Simulation summary

Cs7Fe4F15 (P21/c, no. 14), ion: F, by: vacancy, directions: 3 | a learned potential (on structures that it relaxed and DFT didn't) | MLIP migration energy for three-dimensional vacancy-mediated F diffusion: 0.875 eV